Computed values

Formula; System; Method; Remark; ¹⁷O QCC (C_Q) [MHz]; EFG tensor asymmetry
amorphous In-Zn-O with In:Zn = 5:1; "O atom (bonded to 1 In and 3 Zn; 2.87 Å from the defect) at an O vacancy holding two H (charge 0; as two H on metals; the missing O was bonded to 2 In and 1 Zn; nearest metals Zn at 1.9 Å, In at 2.2 Å, In at 2.4 Å, Zn at 3.2 Å and In at 3.4 Å)"; r2SCAN meta-GGA; "such values missed their lab check; a learned potential made the glass; the structure isn't a minimum in HSE06; the sign means little, as η is near 1"; 2.48; 0.97